DFT results

cubic Ba6HfO8 (Fm-3m, cubic), (111)-oriented surface / DFT-r2SCAN (remark: on (111), C next to Ba, H to O) / r2SCAN final-state (FS) energy of CH4 split into neighbouring adsorbates: 0.01 eV